Calculated properties

r2SCAN run on CoS3TiTl [P2_1/m, no. 11] finished: calculated least direct gap = 0.57 eV, calculated band gap with spin-orbit coupling = 0.48 eV
r2SCAN run on AgCsO3Si [C2/m, no. 12] finished: energy above hull = 85 meV/atom, cohesive energy = 4.79 eV/atom, density = 4.06 g/cm³
r2SCAN run on ErPdGa2 [Cmcm] finished: elastic constant (C11) = 193 GPa, elastic constant (C12) = 69.0 GPa, elastic constant (C13) = 98.6 GPa, elastic constant (C22) = 195 GPa, elastic constant (C23) = 65.1 GPa, elastic constant (C33) = 155 GPa
r2SCAN run on Ni5Pt6Rh [Immm, no. 71] finished: plasma frequency = 5.29 eV, rms Fermi velocity = 4.12 ×10⁵ m/s, resistivity times mean free path = 8.41 ×10⁻¹⁶ Ω m², lowest plasma frequency = 5.08 eV, highest plasma frequency = 5.65 eV, resistivity times mean free path along best axis = 7.53 ×10⁻¹⁶ Ω m²
r2SCAN shifted to the HSE06 gap run on N2OTi2 [P1, no. 1] finished: refractive index at 589 nm (at 44° from b) = 3.27, refractive index at 589 nm (at 29° from a) = 3.35, refractive index at 589 nm (at 45° from c) = 3.41
r2SCAN run on AsCeNZn [R-3m, no. 166] finished: gap slope with pressure = 21.1 meV/GPa, calculated gap slope with log volume = -1.99 eV, calculated least direct gap slope with log volume = -2.31 eV, hydrostatic bulk modulus = 94.2 GPa
r2SCAN run on MnTi2 [I4/mmm, no. 139] finished: interband ε2 (0.5 eV) = 12, interband ε2 (0.75 eV) = 23, interband ε2 (1 eV) = 30, interband ε2 (1.25 eV) = 27, interband ε2 (1.5 eV) = 31, interband ε2 (2 eV) = 26
r2SCAN run on RhBiSb [P21/c] finished: interband ε2 (3 eV) = 27, interband ε2 (5 eV) = 8.1